Simulation summary

Q: What does DD-r2SCAN give for Te on P's site next to a vacancy of Ga in zinc-blende GaP (F-43m) (in its lowest form at each charge) (remark: the spin is unsure; not checked against measurements)?
A: The lowest principal elastic dipole moment at charge 0 (positive sign: defect expands the lattice) is 0.6 eV, the intermediate principal elastic dipole component, charge 0 (sign convention: positive = expansive) is 1.7 eV and the largest principal value of the elastic dipole tensor in charge state 0 (positive for lattice expansion) is 5.1 eV.

Task: estimate the r2SCAN meta-GGA result for a $\mathrm{Cu_{i}}$-$\mathrm{In_{Hf}}$ pair in monoclinic HfO$_{2}$ (P2$_{1}$/c) (most stable geometry for each charge state) (remark: not checked against measurements).
Answer: minimum eigenvalue of the elastic dipole tensor P(q = +2), electron chemical potential at the VBM (positive for a defect that expands the host) 7.0 eV, P$_{2}$ (principal elastic dipole components ordered P$_{1}$ ≤ P$_{2}$ ≤ P$_{3}$, positive = expansive), q = +2, E$_{F}$ = E$_{VBM}$ 12.1 eV and largest elastic dipole eigenvalue at charge +2, Fermi energy at the valence-band maximum (positive if the lattice expands) 15.7 eV

Task: estimate the r2SCAN meta-GGA result for a $\mathrm{Co_{i}}$ center in rhombohedral perovskite LaAlO$_{3}$ (at the global minimum of its migration energy profile) (remark: rough, as the host's stress is far from linear; a rival form or path lies close; the supercell may bias an open shell's anisotropy; depends on the cell's size; not checked against measurements).
Answer: lowest principal elastic dipole moment at charge 0 (positive sign: defect expands the lattice) 11.0 eV, intermediate principal elastic dipole component, charge 0 (sign convention: positive = expansive) 14.7 eV and largest principal value of the elastic dipole tensor in charge state 0 (positive for lattice expansion) 21.3 eV

Task: estimate the r2SCAN meta-GGA result for a $\mathrm{v_{O}}$-$\mathrm{Si_{Hf}}$ pair in HfSiO$_{4}$ (I4$_{1}$/amd) (most stable geometry for each charge state) (remark: not checked against measurements).
Answer: minimum eigenvalue of the elastic dipole tensor P(q = +2), electron chemical potential at the VBM (positive for a defect that expands the host) -30.6 eV, P$_{2}$ (principal elastic dipole components ordered P$_{1}$ ≤ P$_{2}$ ≤ P$_{3}$, positive = expansive), q = +2, E$_{F}$ = E$_{VBM}$ -9.3 eV and largest elastic dipole eigenvalue at charge +2, Fermi energy at the valence-band maximum (positive if the lattice expands) -0.4 eV

Q: What does HSE06 hybrid DFT give for a $\mathrm{Si_{B}}$-$\mathrm{Be_{B}}$ pair in c-BN (most stable geometry for each charge state) (remark: not checked against measurements)?
A: The lowest principal elastic dipole moment at charge 0 (positive sign: defect expands the lattice) is 21.1 eV, the intermediate principal elastic dipole component, charge 0 (sign convention: positive = expansive) is 23.0 eV and the largest principal value of the elastic dipole tensor in charge state 0 (positive for lattice expansion) is 24.2 eV.

Q: What does HSE06 hybrid DFT give for vanadium in an interstitial position in CuAu-type In$_{0.5}$Ga$_{0.5}$As (ordered alloy, lowest-energy configuration along the migration path) (remark: not checked against measurements)?
A: The minimum eigenvalue of the elastic dipole tensor P(q = +2), electron chemical potential at the VBM (positive for a defect that expands the host) is 1.3 eV, the P$_{2}$ (principal elastic dipole components ordered P$_{1}$ ≤ P$_{2}$ ≤ P$_{3}$, positive = expansive), q = +2, E$_{F}$ = E$_{VBM}$ is 5.6 eV and the largest elastic dipole eigenvalue at charge +2, Fermi energy at the valence-band maximum (positive if the lattice expands) is 7.4 eV.

Task: estimate the r2SCAN meta-GGA result for a $\mathrm{Si_{N}}$-$\mathrm{Hf_{Si}}$ pair in beta-Si$_{3}$N$_{4}$ (P6$_{3}$/m) (most stable geometry for each charge state) (remark: the supercell may bias an open shell's anisotropy; not checked against measurements).
Answer: lowest principal elastic dipole moment at charge 0 (positive sign: defect expands the lattice) 14.9 eV, intermediate principal elastic dipole component, charge 0 (sign convention: positive = expansive) 18.1 eV and largest principal value of the elastic dipole tensor in charge state 0 (positive for lattice expansion) 35.2 eV

Q: What does r2SCAN meta-GGA give for a $\mathrm{v_{Ga}}$ center in zinc-blende GaSb (F-43m) (most stable geometry for each charge state) (remark: the spin is unsure; not checked against measurements)?
A: The minimum eigenvalue of the elastic dipole tensor P(q = -1), electron chemical potential at the VBM (positive for a defect that expands the host) is -9.8 eV, the P$_{2}$ (principal elastic dipole components ordered P$_{1}$ ≤ P$_{2}$ ≤ P$_{3}$, positive = expansive), q = -1, E$_{F}$ = E$_{VBM}$ is -9.8 eV and the largest elastic dipole eigenvalue at charge -1, Fermi energy at the valence-band maximum (positive if the lattice expands) is -3.2 eV.

Q: What does DD-r2SCAN give for a $\mathrm{v_{O}}$-$\mathrm{S_{O}}$ pair in monoclinic Ga$_{2}$O$_{3}$ (most stable geometry for each charge state) (remark: not checked against measurements)?
A: The lowest principal elastic dipole moment at charge 0 (positive sign: defect expands the lattice) is 1.9 eV, the intermediate principal elastic dipole component, charge 0 (sign convention: positive = expansive) is 8.1 eV and the largest principal value of the elastic dipole tensor in charge state 0 (positive for lattice expansion) is 15.8 eV.

Task: estimate the HSE06 hybrid DFT result for the complex formed by vanadium substituting for Si and Be substituting for Si in 4H-SiC (P6$_{3}$mc) (most stable geometry for each charge state) (remark: not checked against measurements).
Answer: minimum eigenvalue of the elastic dipole tensor P(q = -2), electron chemical potential at the VBM (positive for a defect that expands the host) 1.8 eV, P$_{2}$ (principal elastic dipole components ordered P$_{1}$ ≤ P$_{2}$ ≤ P$_{3}$, positive = expansive), q = -2, E$_{F}$ = E$_{VBM}$ 4.5 eV and largest elastic dipole eigenvalue at charge -2, Fermi energy at the valence-band maximum (positive if the lattice expands) 6.3 eV

Q: What does DD-r2SCAN give for a $\mathrm{Ga_{Si}}$-$\mathrm{B_{Si}}$ pair in alpha-quartz SiO$_{2}$ (P3$_{2}$21) (most stable geometry for each charge state) (remark: the supercell may bias an open shell's anisotropy; not checked against measurements)?
A: The minimum eigenvalue of the elastic dipole tensor P(q = -1), electron chemical potential at the VBM (positive for a defect that expands the host) is -4.2 eV, the P$_{2}$ (principal elastic dipole components ordered P$_{1}$ ≤ P$_{2}$ ≤ P$_{3}$, positive = expansive), q = -1, E$_{F}$ = E$_{VBM}$ is -0.9 eV and the largest elastic dipole eigenvalue at charge -1, Fermi energy at the valence-band maximum (positive if the lattice expands) is 3.3 eV.

Q: What does r2SCAN meta-GGA give for a $\mathrm{v_{O}}$-$\mathrm{C_{O}}$ pair in MgO (Fm-3m) (at the global minimum of its migration energy profile) (remark: a rival form or path lies close; not checked against measurements)?
A: The minimum eigenvalue of the elastic dipole tensor P(q = -2), electron chemical potential at the VBM (positive for a defect that expands the host) is 16.7 eV, the P$_{2}$ (principal elastic dipole components ordered P$_{1}$ ≤ P$_{2}$ ≤ P$_{3}$, positive = expansive), q = -2, E$_{F}$ = E$_{VBM}$ is 18.3 eV and the largest elastic dipole eigenvalue at charge -2, Fermi energy at the valence-band maximum (positive if the lattice expands) is 18.7 eV.